| Formula | Space group | Case | Theory | Remark | Result |
|---|---|---|---|---|---|
| Mg3Te2Se | Cc, monoclinic | - | HSEsol, of the electrons alone, at long wavelengths | - | birefringence 0.004; RI 2.200 |
| stannite-type HgCu2SiTe4 | - | temperature: 300 | derived from AMSET without the carriers' screening of phonons (r2SCAN's bands fitted to HSE06's, with spin-orbit coupling), and from the phonons' Boltzmann equation (r2SCAN) | - | maximum p-type thermoelectric figure of merit at 600 K (κL scaled from 300 K) 0.77 |
| GdIr3O6 | C2/m | - | r2SCAN meta-GGA | the magnetic order is undecided | maximum local magnetic moment 6.86 μB; magnetisation μ0M 0.63 T; FM stabilisation energy against the most favourable competing order 0.0 meV per magnetic atom |
| Ga2MgSiN4 | I-42m, tetragonal | temperature: 300 | HSE06 hybrid DFT | - | c-axis κl at T = 300 K obtained by solving the BTE at the HSE06 level 82.01 W/(m K) |
| Sr2CrVO6 | Fm-3m | - | r2SCAN+U | - | calculated VBM–CBM gap 0.8 eV |
| AgBiO2 | Pc | - | optB86b-vdW | - | cell volume per atom 17 Å^3/atom |
| InCdPS | P3m1, trigonal | - | r2SCAN meta-GGA | - | formation energy per atom -0.6 eV/atom |
| Cu3CoAl2O6 | C2/m | - | r2SCAN meta-GGA | - | shear modulus 85 GPa; Young modulus 223 GPa |
| alpha-GeTe | - | temperature: 300, bands: hse06, carriers: holes, doping: 19 | phonons at Γ and the response to a field (r2SCAN+rVV10) | - | εs (AMSET input) 81.4; effective polar-optical-phonon (POP) energy 20 meV |
| AlCsS2 | C2/c, monoclinic | - | r2SCAN meta-GGA | - | calculated direct band gap 4.10 eV |
| Mg2SeS | R-3m, rhombohedral | - | r2SCAN meta-GGA | - | largest principal value of the r2SCAN BTE lattice thermal conductivity tensor at 300 K 5.40 W/(m K) |
| AlGeO3 | P63/mcm, hexagonal | - | HSE06 hybrid DFT | - | calculated VBM–CBM gap 5.0 eV |
| MoCa2O5 | C2, monoclinic | - | HSE06 hybrid DFT | - | formation energy per atom -2.6 eV/atom |
| BiMgSeI3 | P3m1 | wavelength: 530, thickness: 500, diameter: 5, bias: 0, gap: HSE06, bands: semilocal | AMSET (on r2SCAN's bands) | - | electron mobility in the photodiode 8.0 cm²/(V s); hole mobility in the photodiode 3.5 cm²/(V s) |
| Zr2SrBaS6 | Pmc21, orthorhombic | - | r2SCANh | without LO-TO splitting | top zone-centre optical mode 420 cm-1 |
| Al2TeO6 | P42/mnm | temperature: 300, grain: 20 | Boltzmann equation in r2SCAN | - | average lattice thermal conductivity at 300 K from the Boltzmann transport equation with r2SCAN 32.61 W/(m K); lowest principal lattice thermal conductivity at 300 K from the phonon Boltzmann equation with r2SCAN force constants 31.06 W/(m K); ratio of largest to smallest principal lattice thermal conductivity at 300 K from the phonon Boltzmann equation at the r²SCAN level 1.15; average relative linewidth ⟨Γ/ω⟩ at 300 K from the r2SCAN phonon Boltzmann equation 0.61 %; coherence fraction κC/(κP + κC) at 300 K from r2SCAN BTE calculations 1.25 %; average lattice thermal conductivity at 300 K for a grain size of 20 nm (r2SCAN) 9 W/(m K) |
| CsNdCuTe3 | Cmcm | - | r2SCAN+rVV10 | 4f moments left out | net magnetic moment μ 0.0 μB/atom |
| orthorhombic BiB3O6 | - | - | r2SCAN meta-GGA | - | formation energy per atom -2.3 eV/atom |
| RhAlO3 | R3c, rhombohedral | - | a fit to the RPA's screening (on r2SCAN's bands) | - | range-separation parameter of the model dielectric function 1.46 Å⁻¹ |
| Nb3CsO8 | Cmcm, orthorhombic | - | HSE06 hybrid DFT | - | calculated direct band gap 4.40 eV; calculated electronic band gap Eg with SOC included 4.13 eV; theoretical density 4.55 g/cc; formation energy with respect to competing phases -20 meV per atom |
| AlSc4N4 | I4/m, tetragonal | - | r2SCAN meta-GGA | - | cell volume per atom 12 Å^3/atom |
| CrTe | P63/mmc | - | r2SCAN meta-GGA | - | theoretical density 6.30 g/cc; atomization energy per atom 3.24 eV/atom; DOS(EF) 0.42 per eV per atom |
| InS | P63/mmc, hexagonal | - | r2SCAN+rVV10 | - | bulk modulus B0 30 GPa |
| HfSbTe | P4/nmm | - | r2SCAN, intrinsic part, bands filled at 300 K | - | SHC for spin along the spin-current direction (r2SCAN) 27 ħ/e S/cm; intrinsic spin Hall conductivity calculated with r²SCAN 24 ħ/e S/cm |
| (021) CdPtSc surface | Cmcm, orthorhombic | - | r2SCAN meta-GGA | - | work function 3.5 eV |
| LiNa2Si3 | C2/c, monoclinic | - | r2SCAN meta-GGA | - | net magnetic moment μ 0.0 μB/atom |
| (210) RhAlSr2O6 surface | Fm-3m, cubic | - | r2SCAN meta-GGA | - | specific surface energy 1.4 J/m^2 |
| (100) Ir2MgSc2Sb2 surface | P-4m2, tetragonal | - | r2SCAN meta-GGA | - | work function 3.9 eV |
| Hf6Li2CON6 | Fm-3m, cubic | - | r2SCAN meta-GGA | - | bulk modulus B0 244 GPa |
| TaTiLuO6 | P21/c, monoclinic | - | Meep, on r2SCAN with the gap of HSE06 | - | wire-grid polarisation extinction ratio for 193 nm light 44.2 dB; pass-axis transmittance of the wire grid at 193 nm 17 % |
| W11Sc9Ge4Si12 | Pm, monoclinic | - | a learned potential, quasi-harmonic to first order, on a structure that the potential relaxed and DFT didn't | - | MLIP-predicted CLTE at T = 300 K, averaged over the three axes 6.8 ×10⁻⁶ K⁻¹; MLIP-predicted mean CLTE, 300 K to 1000 K 7.4 ×10⁻⁶ K⁻¹; average Grüneisen parameter at 300 K from a machine-learning potential 1.56; thermal pressure coefficient αK_T at 300 K (MLIP) 3.60 MPa/K |
| Ti2MnMgO6 | R3, rhombohedral | - | r2SCAN+U | without scattering by spins | κL along a at 300 K (BTE, r2SCAN+U) 8.57 W/(m K); κ_lat,b (300 K, BTE, r²SCAN+U) 8.57 W/(m K); κL along c at 300 K (r2SCAN+U, phonon BTE) 7.62 W/(m K); lattice thermal conductivity along the most conductive direction at 300 K (BTE, r2SCAN+U) 8.57 W/(m K); average κL at 300 K without isotope scattering (r2SCAN+U, phonon BTE) 8.28 W/(m K) |